{"compound": "Mg3RhSc4", "space_group": "#123", "method": "PBEsol", "computed band gap [eV]": 0.00}
{"compound": "AlIn3P2Sb2", "space_group": "#38", "system": "neutral phosphorus-on-antimony antisite (P_Sb) (next to 4 In), 32-atom cell, from the pure elements", "method": "r²SCAN", "defect formation energy [eV]": -0.62}
{"compound": "AsGa2In4P5", "space_group": "#8", "system": "neutral indium vacancy defect (v_In) (site 1 of 4), 36-atom cell", "method": "LDA", "remark": "doubtful: the moment doesn't fit the electron count, so bands are partly filled on this k-mesh", "computed widest gap near the Fermi level [eV]": 0.280, "computed gap between filled and empty levels [eV]": 0.000}
{"compound": "Mn2O7Sr3", "space_group": "#139", "method": "r2SCAN+rVV10", "remark": "not the ground state", "largest spin moment on one atom [μB]": 2.557}
{"compound": "Mn3Ni5Pt2", "space_group": "#47", "method": "HSE06", "remark": "doubtful: it includes the strain energy of another functional's geometry", "energy of formation [eV per atom]": -0.34}
{"compound": "Nb2Pt", "space_group": "#12", "measured": "Nb2Pt (P42/mnm): band gap 0 eV (a metal, no gap)", "method": "HSE06", "computed band gap [eV]": 0.00}
{"compound": "Ag2CaF8Ge(010) surface", "space_group": "#65", "system": "7.6 Å film", "method": "HISS", "remark": "doubtful: it includes the strain energy of another functional's geometry", "surface energy [J/m²]": 0.06}
{"compound": "Cr4TaTi", "space_group": "#216", "system": "neutral titanium-on-chromium antisite (Ti_Cr), 24-atom cell, from the pure elements", "method": "PBEsol", "defect formation energy [eV]": 0.33}
{"compound": "Mg4RhPd2Au", "space_group": "R-3m", "method": "HSE06", "density of states within about 0.2 eV of the Fermi level [states/eV per atom]": 0.348}
{"compound": "Ag5Au4(110) surface", "space_group": "#139", "system": "18.3 Å film", "method": "WC", "computed band gap [eV]": 0.00}
{"compound": "Co2Sc3Si4(010) surface", "space_group": "#12", "system": "5.8 Å film", "method": "PBEsol", "density of states within about 0.2 eV of the Fermi level [states/eV per atom]": 0.856}
{"compound": "α-SrSiO3", "space_group": "C2/c", "system": "K substituting for Sr (site 2 of 2), 1 in 6", "method": "GAM", "net spin moment of the cell [μB]": 0.999, "largest spin moment on one atom [μB]": 0.100}